Calculated properties

| crystal | symmetry | functional | bulk modulus [GPa] |
|---|---|---|---|
| SrAs2O6 | P-31m, no. 162 | r²SCAN | 126 |
| LiZr3N4 | I4/mmm | r²SCAN | 228 |